According to r²SCAN, Sc substituting for Al at the coincidence interface of Al3Sc(111) with N-terminated wurtzite AlN(000-1) (most stable site, one antisite atom per 1.16 nm², matched at 4:13 surface cells, rotated by 13.9°, AlN strained by 3.2% and 3.2%) (remark: an idealized interface, with no sites tried inside the AlN) has a minimum Sc-N distance from the antisite atom of 2.11 Å, a minimum Sc-Al distance from the antisite atom of 2.76 Å, a Bader atomic charge, Sc antisite atom of 1.35 e, a m_Sc,antisite (Hirshfeld) of 0.00 μB and a Voronoi polyhedron volume, Sc antisite of 19.9 Å³.